{"compound": "β-Si3N4", "space_group": "P63/m", "system": "interstitial Ta, charge +3, spin 1, about S6 symmetry, nucleus: Ta with 6 N at 2.34 Å, part of the defect and with the most spin", "method": "DD-PBE0 on HSE06 geometries", "remark": "transition-metal guests' couplings missed their lab check; much of the isotropic part may be the PAW potential's error; the PAW potential made test molecules' isotropic parts too large; the orbital term is left out, and may be large; the isotropic part lacks core polarization", "isotropic ¹⁸¹Ta hyperfine coupling a [MHz]": -521}